Calculated properties

| Formula | Space group | System | Theory | Remark | Result |
|---|---|---|---|---|---|
| Au3Cu5 | Cmmm | at 12 GPa | BEEF-vdW | - | D(E) averaged from about 0.2 eV below to about 0.2 eV above E_F 0.288 states/eV per atom |
| Cl2LaSe2 | C2/m | - | r2SCAN+D3(BJ) | - | highest phonon frequency at q = 0 for the cell used in the calculation 340.6 cm^-1 |
| Ba2LaO6Ta | R-3 | - | MACE-MPA-0+D3(BJ) (machine-learned potential) | - | average volume per atom 16.3 Å3/atom |
| Ge9Sn | I-4m2 | - | vdW-DF-cx | - | average volume per atom 24.7 Å3/atom |
| GaIn3S2Se2 | Cm | - | rVV10 | doubtful | conduction-band effective mass 0.22 m_e |
| AuTa3 | Pm-3n | on the lattice of Hf3Au | PBEsol | without LO-TO splitting | highest-frequency Γ mode without LO–TO splitting 186 cm^-1 |
| CuMoNbTi | F-43m | +1% biaxial strain in the (001) plane | HSEsol | - | average volume per atom 15.2 Å3/atom |
| In2B2AsSb3 | P-4m2 | - | HSEsol | without LO-TO splitting | highest-frequency Γ mode without LO–TO splitting 550 cm^-1 |